Crystal	Space group	Case	Functional	Remark	Result
TiSe	Pnma	-	TM	-	theoretical E_g 0.00 eV
Mn2TiS6	C2/m, No. 12	at p = 4 GPa	HSE06	-	net magnetization 0.66 μB/atom
HP2-silicon disulfide	-	-	r²SCAN	doubtful	directional harmonic mean hole mass ⟨1/m_h*⟩⁻¹ 1.837 m_0
PdSrCl6	R-3, No. 148	-	SevenNet-l3i5 (machine-learned potential)	-	shear modulus (VRH average) 4.60 GPa; Young's modulus E in the Hill approximation 12.79 GPa; elastic modulus C11 29.44 GPa; elastic modulus C12 14.64 GPa; elastic modulus C13 14.89 GPa; elastic modulus C33 26.67 GPa